At the G0W0 with the Wannier-Mott model (from r2SCAN) level, SrZnSnSe4 (No. 40) (remark: with the binding by the Wannier-Mott model) shows a calculated optical gap by G0W0 and the Bethe-Salpeter equation of 3.00 eV and an energy of the lowest direct exciton by G0W0 and the Bethe-Salpeter equation of 3.05 eV. As measured, SrZnSnSe4 (orthorhombic) has a band gap of 1.82 eV.

According to G0W0 with the Bethe-Salpeter equation (from r2SCAN), MgSn2O5 (Cmcm) (remark: estimated for the indirect exciton, with the direct one at 4.22 eV) has a calculated optical gap by G0W0 and the Bethe-Salpeter equation of 4.06 eV.